formula & symmetry & method & remark & result \\
\hline
C11b TaNi$_{2}$(110)/cubic C(111) & - & r2SCAN+rVV10 & - & smallest cross-interface atomic separation 2.09 Å \\
Pd$_{4}$Fe$_{3}$ & C2/m, no. 12 & DFT (r2SCAN) & - & average volume per atom 14 Å³/atom \\
Ni2HfSb & P63/mmc & DFT (PBEsol) & - & D$_{calc}$ 11.32 g/cm^3; decomposition energy (negative if stable) 11 meV atom⁻¹; N(E$_{F}$) 0.69 per eV per atom \\
Ta$_{2}$O$_{5}$(100) (B-type pentoxide type) covered by CuAu(101) & - & r2SCAN+rVV10 & this method failed a lab check: a work of adhesion's change between two substrates & interfacial work of separation 0.830 J/m2; work of adhesion (limited to the metal's work of cohesion) 0.834 J/m2; equilibrium wetting angle θ$_{eq}$ 114 deg \\